DFT results

PBEsol run on iridium platinum silicide IrPtSi₂ [P4/mmm, #123] finished: formation energy = -0.30 eV per atom
PBE run on intermetallic AgSn₃ [I4/mmm, #139] finished: formation energy = 0.15 eV per atom